First-principles data

At the LDA (VWN) level, gamma-ZrH in P42/mmc shows a density of states within about 0.2 eV of the Fermi level of 0.558 states/eV per atom.
According to DFT-PBEsol, a sheet of CoBr₂ (uniaxially strained by +2.4% along a shortest lattice vector) has a mean distance to the nearest neighbour of 2.521 Å, a height between the outermost atoms of 2.841 Å, a shortest distance from Co to its first shell of neighbours of 2.521 Å, a longest distance from Co to its first shell of neighbours of 2.546 Å and a transverse strain in the plane of -1.280 %.
According to revTPSS, monoclinic TiWTa₂O₈ in No. 6 has a volume of 11.5 Å³/atom.
According to HSE06@PBE, trigonal Ga₃In₅Se₈ in No. 156 has a theoretical band gap of 1.02 eV.